Simulation summary

Crystal  Symmetry  Method  Remark  Result
R3̄m RbYS₂(0001) with a Fm3̄m CaS(100) overlayer  -  r2SCAN+rVV10 with HSE06 band edges  -  Ev(CaS) - Ev(RbYS₂) -3.02 eV; Ec(CaS) - Ec(RbYS₂) -2.85 eV
In₀.₁₈₇₅Ga₀.₈₁₂₅As₀.₆₂₅Sb₀.₃₇₅/InAlAs (In fraction 0.0625), strained to InP (001)  -  HSE06 + SOC  -  Ec(In₀.₀₆₂₅Al₀.₉₃₇₅As) - Ec(In₀.₁₈₇₅Ga₀.₈₁₂₅As₀.₆₂₅Sb₀.₃₇₅) 0.361 eV; Ev(In₀.₁₈₇₅Ga₀.₈₁₂₅As₀.₆₂₅Sb₀.₃₇₅) - Ev(In₀.₀₆₂₅Al₀.₉₃₇₅As) 0.747 eV; calculated bandgap of In₀.₁₈₇₅Ga₀.₈₁₂₅As₀.₆₂₅Sb₀.₃₇₅ 0.552 eV; calculated bandgap of In₀.₀₆₂₅Al₀.₉₃₇₅As 1.66 eV
InGaAs (In fraction 0.9375)/AlSb, strained to In₀.₇₅Al₀.₂₅As (001)  -  HSE06 + SOC  -  Ec(AlSb) - Ec(In₀.₉₃₇₅Ga₀.₀₆₂₅As) 1.21 eV; Ev(In₀.₉₃₇₅Ga₀.₀₆₂₅As) - Ev(AlSb) -0.301 eV; calculated bandgap of In₀.₉₃₇₅Ga₀.₀₆₂₅As 0.333 eV; calculated bandgap of AlSb 1.24 eV
Fm3̄m CaO(100) covered by P4/mmm TiAl(101)  -  r2SCAN+rVV10  -  d_min (film–substrate) 1.89 Å; interface dipole potential step ΔV 2.83 eV
Pa3̄ SrN₂O₆(100) covered by P2₁/m ZrSe₃(001), fit 2  -  r2SCAN+rVV10  -  ideal work of separation (W_sep) 0.166 J m⁻²; d_min (film–substrate) 3.17 Å; interface dipole potential step ΔV -0.0481 eV
ZrWSi  Pnma  DFT-r2SCAN  -  calculated density 9.97 g cm⁻³; formation energy with respect to competing phases -26 meV per atom; crystal binding energy relative to isolated atoms 6.79 eV per atom; DOS at EF 0.36 per eV per atom
PbTiO₃/NaSbO₃, strained to NaTa₀.₅Sb₀.₅O₃ (001)  -  a dielectric-dependent hybrid + SOC  -  Ev(PbTiO₃) - Ev(NaSbO₃) 2.22 eV; calculated bandgap of PbTiO₃ 2.29 eV; calculated bandgap of NaSbO₃ 3.66 eV
Pnma PbBr₂(001) covered by Fm3̄m SrF₂(111)  -  r2SCAN+rVV10  -  ideal work of separation (W_sep) 0.239 J m⁻²; d_min (film–substrate) 2.37 Å; interface dipole potential step ΔV -0.292 eV
Pbcn Mo₂C(010) contact to P4₂/mnm ZnF₂(100)  -  r2SCAN+rVV10 with HSE06 band edges  this method failed a lab check: a barrier's change between two metals on one substrate  electron Schottky barrier 1.65 eV; hole Schottky barrier 4.51 eV
R3̄c LaAlO₃(0001) covered by Pnma YAlO₃(110), fit 3  -  r2SCAN+rVV10  -  ideal work of separation (W_sep) 3.98 J m⁻²; d_min (film–substrate) 1.88 Å; interface dipole potential step ΔV 0.464 eV
P63mc ZnO(11-20) on F-43m GaP(100)  -  r2SCAN+rVV10  -  ideal work of separation (W_sep) 1.57 J m⁻²; d_min (film–substrate) 1.89 Å; interface dipole potential step ΔV 0.411 eV
I4/mmm SrO₂(001) with a C2/c LuNbO₄(110) overlayer  -  r2SCAN+rVV10 with HSE06 band edges  -  Ev(LuNbO₄) - Ev(SrO₂) -0.599 eV; Ec(LuNbO₄) - Ec(SrO₂) -0.100 eV
Pm3̄m TlCl(110) with a Fm3̄m CaF₂(110) overlayer  -  r2SCAN+rVV10 with HSE06 band edges  -  Ev(CaF₂) - Ev(TlCl) -3.67 eV; Ec(CaF₂) - Ec(TlCl) 3.56 eV
P-3m1 MgI2(0001) on P-3m1 CaMg2N2(0001)  -  r2SCAN+rVV10 with HSE06 band edges  -  Ev(MgI₂) - Ev(CaMg₂N₂) -3.16 eV; Ec(MgI₂) - Ec(CaMg₂N₂) -2.32 eV
Pm3̄m PrHg(110) covered by P4₂/mnm IrO₂(100)  -  r2SCAN+rVV10  -  ideal work of separation (W_sep) 3.51 J m⁻²; d_min (film–substrate) 2.26 Å; work function of IrO₂ minus that of PrHg 2.73 eV
P6₃mc AlN(101̄0) covered by P6₃/mmc Ru(101̄0), fit 2  -  r2SCAN+rVV10  -  d_min (film–substrate) 2.02 Å; interface dipole potential step ΔV 0.587 eV
Fm3̄m HfN(100) covered by I4₁/amd WB(001), fit 2  -  r2SCAN+rVV10  -  ideal work of separation (W_sep) 3.11 J m⁻²; d_min (film–substrate) 2.28 Å; work function of WB minus that of HfN 2.47 eV
AlGaN (Al fraction 0.5)/AlN, strained to AlN (0001)  -  HSE06 + SOC  -  Ec(AlN) - Ec(Al₀.₅Ga₀.₅N) 0.818 eV; calculated bandgap of Al₀.₅Ga₀.₅N 4.37 eV; calculated bandgap of AlN 5.64 eV
BiGaGe₇O₁₈  P4₂nm, #102  DFT-r2SCAN  -  shear modulus G 126 GPa; E 319 GPa
R3̄m Sb₂Te₃(0001) covered by R3̄m Bi₂Te₃(0001)  -  r2SCAN+rVV10  -  ideal work of separation (W_sep) 0.322 J m⁻²; d_min (film–substrate) 3.94 Å; interface dipole potential step ΔV -0.00526 eV
BL GaSnTe  -  r2SCAN+rVV10  -  normal stiffness Kn 34.7 GPa/nm; interlayer sliding stiffness 10.6 GPa/nm; vertical distance between the layers' facing surface atoms 3.43 Å
tantalum monoboride (TaB)  P6₃/mmc, #194  DFT-r2SCAN  -  formation energy -0.69 eV per atom
R3̄c Al₂O₃(011̄2) covered by Im3̄m W(110)  -  r2SCAN+rVV10  this method failed a lab check: work of separation  ideal work of separation (W_sep) 2.09 J m⁻²
P2₁/c ZrO₂(111̄) covered by P3̄m1 Co₂AlSi₂(112̄0)  -  r2SCAN+rVV10  this method failed a lab check: work of separation  ideal work of separation (W_sep) 1.24 J m⁻²